{"formula": "Rh(111) (clean surface)", "case": "reaction [C5H14NSi]* + Ru(EtCp)2 → EtCp* + [C5H14NSi]Ru(EtCp)* (Ru(EtCp)2 = bis(ethylcyclopentadienyl)ruthenium) at a full inhibitor layer of (dimethylamino)trimethylsilane (bound by SiMe3(NMe2) → SiC5H14N* + ½ H2; 2.0 per nm²), lateral cell area 0.99 nm², under 10 Pa of gas", "xc": "transition-state theory on optB88-vdW//r²SCAN+rVV10", "remark": "not checked against measurements; crowded by its periodic images; from a constrained structure, not a true saddle; its electronic state is in doubt; r2SCAN+rVV10's magnetism here may be an artefact; with estimated vibrations", "decadic logarithm of the rate coefficient in s⁻¹ for reaction out of the adsorbed state at 250 °C": -45.0}
{"formula": "amorphous HfO2 with 6.7 OH per nm²", "case": "reaction O-[C3H9Si]* + Hf(OtBu)4 → O-Hf(OtBu)3* + [C3H9Si]OtBu (Hf(OtBu)4 = tetrakis(tert-butoxo)hafnium) at a full inhibitor layer of (dimethylamino)trimethylsilane (bound by SiMe3(NMe2) + H* → SiC3H9* + C2H7N; 2.5 per nm²), 1.19 nm² cell, gas at 10 Pa", "xc": "transition-state theory on rev-vdW-DF2//r²SCAN+rVV10", "remark": "not checked against measurements; crowded by its periodic images; one patch of a glass that a learned potential made; with estimated vibrations", "decadic logarithm of the rate coefficient in s⁻¹ for reaction out of the adsorbed state at 250 °C": -10.4}
{"formula": "W(110) (clean surface)", "case": "reaction MoCl5 → MoCl5* (between the inhibitors) at a full inhibitor layer of C6H6 (bound by C6H6 → C6H5* + ½ H2; 2.7 per nm²), lateral cell area 1.48 nm², under 10 Pa of gas", "xc": "transition-state theory on rev-vdW-DF2//r²SCAN+rVV10", "remark": "not checked against measurements; each molecule is taken to wait as the bound ion; from a constrained structure, not a true saddle; the adsorbed precursor is ionized, so this holds only at about one per cell; the inhibitors move aside, over an unknown barrier; the top may be a constrained point on the way into the layer; the top may be too high; with estimated vibrations", "decadic logarithm of the rate coefficient in s⁻¹ for reaction out of the adsorbed state at 400 °C": 2.0}
{"formula": "bare Cu(111)", "case": "reaction Cu-[C4H11Si]* + HfCl4 → Cu-HfCl3* + [C4H11Si]Cl at a full inhibitor layer of butylsilane (bound by SiH3(nBu) → SiC4H11* + ½ H2; 6.1 per nm²), 1.48 nm² cell, gas at 10 Pa", "xc": "transition-state theory on rev-vdW-DF2//r²SCAN+rVV10", "remark": "not checked against measurements; a surface atom is drawn up, over an unknown barrier; from a constrained structure, not a true saddle; with estimated vibrations", "decadic logarithm of the rate coefficient in s⁻¹ for reaction out of the adsorbed state at 250 °C": -51.9}
{"formula": "bare Pt(111)", "case": "reaction Ru(EtCp)(NC4H4) → Ru(EtCp)* + NC4H4* (Ru(EtCp)(NC4H4) = (ethylcyclopentadienyl)(pyrrolyl)ruthenium), 1.07 nm² cell, gas at 10 Pa", "xc": "transition-state theory on optB88-vdW//r²SCAN+rVV10", "remark": "r2SCAN+rVV10 missed its lab check on sticking probabilities; a lower, reacted state exists; its electronic state is in doubt; with estimated vibrations", "decadic logarithm of the rate coefficient in s⁻¹ for reaction out of the adsorbed state at 250 °C": 7.6}
{"formula": "amorphous MoO3 with an OH density of 4.1 nm⁻², as a model of native Mo oxide", "case": "reaction [C2H3O2]* + MoCl5 → Cl* + [C2H3O2]MoCl4* at a full inhibitor layer of acetic acid (bound by AcOH + OH* → C2H3O2* + H2O; 4.1 per nm²), lateral cell area 1.46 nm², under 10 Pa of gas", "xc": "transition-state theory on rev-vdW-DF2//r²SCAN+rVV10", "remark": "not checked against measurements; a structure isn't fully relaxed; from a constrained structure, not a true saddle; one patch of a glass that a learned potential made; the reference layer relaxed to a lower form; with estimated vibrations", "decadic logarithm of the rate coefficient in s⁻¹ for reaction out of the adsorbed state at 400 °C": 4.0}
{"formula": "amorphous SiO2 with 4.1 OH per nm²", "case": "reaction O-H* + TiBr4 → O-TiBr3* + HBr at a full inhibitor layer of (dimethylamino)trimethylsilane (bound by SiMe3(NMe2) + H* → SiC3H9* + C2H7N; 2.8 per nm²), 1.45 nm² cell, gas at 10 Pa", "xc": "transition-state theory on rev-vdW-DF2//r²SCAN+rVV10", "remark": "not checked against measurements; one patch of a glass that a learned potential made; the slab has a lower form; with estimated vibrations", "decadic logarithm of the rate coefficient in s⁻¹ for reaction out of the adsorbed state at 400 °C": -4.0}
{"formula": "clean TiN(100) surface", "case": "reaction [C5H7O2]* + Mo(CO)6 → [C5H7O2]Mo(CO)5* + CO at a full inhibitor layer of acetylacetone (enol) (bound by Hacac → C5H7O2* + ½ H2; 3.4 per nm²), less one molecule per cell,, lateral cell area 1.78 nm², under 10 Pa of gas", "xc": "transition-state theory on rev-vdW-DF2//r²SCAN+rVV10", "remark": "not checked against measurements; from a constrained structure, not a true saddle; with estimated vibrations", "decadic logarithm of the rate coefficient in s⁻¹ for reaction out of the adsorbed state at 250 °C": -11.8}
{"formula": "Ru(0001) (clean surface)", "case": "reaction [C3H5O]* + Ru(tmm)(CO)3 → [C3H5O]Ru(tmm)(CO)2* + CO (Ru(tmm)(CO)3 = tricarbonyl(trimethylenemethane)ruthenium) at a full inhibitor layer of acetone (bound by acetone → C3H5O* + ½ H2; 4.4 per nm²), lateral cell area 1.57 nm², under 10 Pa of gas", "xc": "transition-state theory on optB88-vdW//r²SCAN+rVV10", "remark": "not checked against measurements; from a constrained structure, not a true saddle; with estimated vibrations", "decadic logarithm of the rate coefficient in s⁻¹ for reaction out of the adsorbed state at 250 °C": -8.4}
{"formula": "Co(0001) (clean surface)", "case": "reaction MoCl5 → MoCl4* + Cl* at a full inhibitor layer of butanethiol (bound by BuSH → C4H9S* + ½ H2; 6.1 per nm²), lateral cell area 1.47 nm², under 10 Pa of gas", "xc": "transition-state theory on optB88-vdW//r²SCAN+rVV10", "remark": "not checked against measurements; a surface atom is drawn up, over an unknown barrier; from a constrained structure, not a true saddle; the adsorbed precursor is ionized, so this holds only at about one per cell; with estimated vibrations", "decadic logarithm of the rate coefficient in s⁻¹ for reaction out of the adsorbed state at 400 °C": -11.7}
{"formula": "Ge(100)-(2×1), with one H on each dimer atom", "case": "reaction MoF6 → MoF5* + F*, 1.28 nm² cell, gas at 10 Pa", "xc": "transition-state theory on HSE06-D3(BJ)//r²SCAN+rVV10", "remark": "r2SCAN+rVV10 missed its lab check on sticking probabilities; a structure isn't fully relaxed; an electron probably moves on adsorption; its electronic state is in doubt; with estimated vibrations", "decadic logarithm of the rate coefficient in s⁻¹ for reaction out of the adsorbed state at 250 °C": -2.8}
{"formula": "Mo(110) (clean surface)", "case": "reaction Mo(CO)6 → Mo(CO)5* + CO* at a full inhibitor layer of 3-hexyne (bound by hexyne → C6H9* + ½ H2; 3.3 per nm²), less one molecule per cell,, lateral cell area 1.54 nm², under 10 Pa of gas", "xc": "transition-state theory on optB88-vdW//r²SCAN+rVV10", "remark": "not checked against measurements; from a constrained structure, not a true saddle; other bonds change too; the inhibitors move aside, over an unknown barrier; the top may be a constrained point on the way into the layer; with estimated vibrations", "decadic logarithm of the rate coefficient in s⁻¹ for reaction out of the adsorbed state at 250 °C": 10.1, "log k_b (base 10, backward reaction, s⁻¹) at 250 °C": -12.6, "log10 of the reactive uptake coefficient at 250 °C": -3.8}
{"formula": "amorphous Al2O3 with 7.2 OH per nm²", "case": "reaction O-H* + GaCl3 → O-GaCl2* + HCl, 1.11 nm² cell, gas at 10 Pa", "xc": "transition-state theory on optB88-vdW//r²SCAN+rVV10", "remark": "r2SCAN+rVV10 missed its lab check on sticking probabilities; includes a surface proton's move; one patch of a glass that a learned potential made; other bonds change too; the saddle covers only part of the step; the slab has a lower form", "decadic logarithm of the rate coefficient in s⁻¹ for reaction out of the adsorbed state at 250 °C": 0.7}
{"formula": "amorphous Si2N2O slab bearing NH2 (1.7 nm⁻²), OH (3.4 nm⁻²) and NH (3.4 nm⁻²)", "case": "reaction Mo(PhEt)2 → Mo(PhEt)* + PhEt (Mo(PhEt)2 = bis(ethylbenzene)molybdenum), lateral cell area 1.18 nm², under 10 Pa of gas", "xc": "transition-state theory on rev-vdW-DF2//r²SCAN+rVV10", "remark": "this method missed its lab check on sticking probabilities; a lower path may exist; a spin crossing wasn't calculated; a structure isn't fully relaxed; crowded by its periodic images; its edge-sharing tetrahedra may be unusually reactive; one patch of a glass that a learned potential made; the products lie above the transition state; the saddle may be that of another motion; the slab has a lower form; with estimated vibrations", "decadic logarithm of the rate coefficient in s⁻¹ for reaction out of the adsorbed state at 250 °C": -15.7}
{"formula": "amorphous Si3N4 surface with 4.3 NH2 nm⁻² and 4.3 NH nm⁻²", "case": "reaction Ru(tmm)(CO)3 → Ru(tmm)(CO)2* + CO (Ru(tmm)(CO)3 = tricarbonyl(trimethylenemethane)ruthenium) at a full inhibitor layer of octylphosphonic acid (bound by OctPO3H2 + NH2* → PC8H18O3* + NH3; 4.3 per nm²), less one molecule per cell,, lateral cell area 1.16 nm², under 10 Pa of gas", "xc": "transition-state theory on rev-vdW-DF2//r²SCAN+rVV10", "remark": "not checked against measurements; a lower path may exist; a structure isn't fully relaxed; energies may be too low, as the slab itself rearranged; from a constrained structure, not a true saddle; its edge-sharing tetrahedra may be unusually reactive; one patch of a glass that a learned potential made; the reference layer relaxed to a lower form; the slab has a lower form; with estimated vibrations", "decadic logarithm of the rate coefficient in s⁻¹ for reaction out of the adsorbed state at 250 °C": -53.1}
{"formula": "Si0.5Ge0.5(100) surface in which each Si–Ge dimer has OH on Si and H on Ge, with the OH alternating between the two sides of the row", "case": "reaction Ge-H* + MoO2Cl2 → Ge-(MoO2Cl2·H)*, lateral cell area 1.22 nm², under 10 Pa of gas", "xc": "transition-state theory on rev-vdW-DF2//r²SCAN+rVV10", "remark": "this method missed its lab check on sticking probabilities; a lower, reacted state exists; one random arrangement of the alloy; with estimated vibrations", "decadic logarithm of the rate coefficient in s⁻¹ for reaction out of the adsorbed state at 250 °C": 7.7}
{"formula": "4H-SiC(0001), with one OH on each top Si atom", "case": "reaction O-H* + HfCp(NMe2)3 → O-Hf(NMe2)3* + CpH (HfCp(NMe2)3 = (cyclopentadienyl)tris(dimethylamido)hafnium), 0.98 nm² cell, gas at 10 Pa", "xc": "transition-state theory on ωB97M-V//r²SCAN+rVV10", "remark": "r2SCAN+rVV10 missed its lab check on sticking probabilities; on the hexagonally stacked one of this polytype's two terraces; the saddle may be that of another motion; with estimated vibrations", "decadic logarithm of the rate coefficient in s⁻¹ for reaction out of the adsorbed state at 250 °C": -8.8}
{"formula": "NiSi(010) without adsorbates, in the Pnma convention that takes b as the shortest axis", "case": "reaction MoO2Cl2 → MoO2Cl* + Cl* at a full inhibitor layer of butanethiol (bound by BuSH → C4H9S* + H*; 4.4 per nm²), less one molecule per cell,, lateral cell area 1.13 nm², under 10 Pa of gas", "xc": "transition-state theory on rev-vdW-DF2//r²SCAN+rVV10", "remark": "not checked against measurements; from a constrained structure, not a true saddle; the reference layer relaxed to a lower form; the slab has a lower form; the top may be a constrained point on the way into the layer; with estimated vibrations", "decadic logarithm of the rate coefficient in s⁻¹ for reaction out of the adsorbed state at 400 °C": 10.1}
{"formula": "amorphous WO3 with 4.1 OH per nm² (a model of tungsten's native oxide), carrying the product of O-H* + Mo(cht)(CO)3 → O-Mo(CO)3(cht·H)*", "case": "reaction Mo(CO)3(cht·H)* + H2 → MoH(CO)3(cht·H)* + H* (with that H on an atom that held the fragment), 1.46 nm² cell, gas at 10 Pa", "xc": "transition-state theory on rev-vdW-DF2//r²SCAN+rVV10", "remark": "not checked against measurements; a lower path may exist; an unconfirmed saddle; one patch of a glass that a learned potential made; the precursor's own reaction is doubtful; with estimated vibrations", "decadic logarithm of the rate coefficient in s⁻¹ for reaction out of the adsorbed state at 250 °C": -1.5}
{"formula": "clean C54-TiSi2(001) surface", "case": "reaction [C2H5O]* + Hf(NMe2)4 → NMe2* + [C2H5O]Hf(NMe2)3 (Hf(NMe2)4 = tetrakis(dimethylamido)hafnium) at a full inhibitor layer of ethanol (bound by EtOH → C2H5O* + H*; 5.1 per nm²), less one molecule per cell,, lateral cell area 1.57 nm², under 10 Pa of gas", "xc": "transition-state theory on rev-vdW-DF2//r²SCAN+rVV10", "remark": "not checked against measurements; a lower path may exist; from a constrained structure, not a true saddle; the slab has a lower form; with estimated vibrations", "decadic logarithm of the rate coefficient in s⁻¹ for reaction out of the adsorbed state at 250 °C": -9.9}
{"formula": "hydroxylated m-ZrO2(-111) with 4.5 bridging OH/nm²", "case": "reaction O-H* + Ru(C6H6)(chd) → O-Ru(chd)(C6H6·H)* (Ru(C6H6)(chd) = (benzene)(1,3-cyclohexadiene)ruthenium), lateral cell area 1.33 nm², under 10 Pa of gas", "xc": "transition-state theory on HSE06-D3(BJ)//r²SCAN+rVV10", "remark": "r2SCAN+rVV10 missed its lab check on sticking probabilities; a higher saddle may lie on the way; a lower path may exist; with estimated vibrations", "decadic logarithm of the rate coefficient in s⁻¹ for reaction out of the adsorbed state at 250 °C": -10.5}
{"formula": "wurtzite CoO(0001) with 5.7 bridging OH per nm² (a model of native cobalt oxide)", "case": "reaction RuCpEt(CO)2 → C9H9O2Ru* + H* (by C-H scission; RuCpEt(CO)2 = dicarbonyl(cyclopentadienyl)(ethyl)ruthenium), lateral cell area 1.40 nm², under 10 Pa of gas", "xc": "transition-state theory on optB88-vdW//r²SCAN+rVV10", "remark": "r2SCAN+rVV10 missed its lab check on sticking probabilities; a lower path may exist; this method nearly closes the oxide's gap; with estimated vibrations", "decadic logarithm of the rate coefficient in s⁻¹ for reaction out of the adsorbed state at 250 °C": 0.6}
{"formula": "bare TaN(100), cubic phase, distorted", "case": "reaction RuCpEt(CO)2 → RuC9H10O2* (in which its C bonds to the surface's N; RuCpEt(CO)2 = dicarbonyl(cyclopentadienyl)(ethyl)ruthenium), lateral cell area 1.54 nm², under 10 Pa of gas", "xc": "transition-state theory on optB88-vdW//r²SCAN+rVV10", "remark": "r2SCAN+rVV10 missed its lab check on sticking probabilities; a structure isn't fully relaxed; its electronic state is in doubt; the ideal slab's distortion is peculiar to this cell; with estimated vibrations", "decadic logarithm of the rate coefficient in s⁻¹ for reaction out of the adsorbed state at 250 °C": 3.4}
{"formula": "amorphous InGaZnO4 film surface with an areal OH density of 6.9/nm²", "case": "reaction Ru(tmm)(CO)3 → Ru(tmm)(CO)2* + CO (Ru(tmm)(CO)3 = tricarbonyl(trimethylenemethane)ruthenium) at a full inhibitor layer of aniline (bound by aniline + OH* → C6H6N* + H2O; 4.3 per nm²), less one molecule per cell,, lateral cell area 1.16 nm², under 10 Pa of gas", "xc": "transition-state theory on optB88-vdW//r²SCAN+rVV10", "remark": "not checked against measurements; a higher saddle may lie on the way; one patch of a glass that a learned potential made; the slab has a lower form; with estimated vibrations", "decadic logarithm of the rate coefficient in s⁻¹ for reaction out of the adsorbed state at 250 °C": -15.4}